Calculated properties

Q: What does PBE give for the point defect V_{Zr} (q = 0) (site 2 of 2) in HfZr3Si4S4 (I4mm, No. 107) (pure-element reservoirs, 24-atom supercell) (remark: doubtful: it includes the strain energy of another functional's geometry)?
A: The formation energy is 4.71 eV.

Task: estimate the PET-OMAD-S (machine-learned potential) result for the point defect V_{Mo} (q = 0) in WMoTe4 (P-6m2, No. 187) (pure-element reservoirs, 24-atom supercell) (remark: doubtful: it includes the strain energy of another functional's geometry).
Answer: formation energy 2.73 eV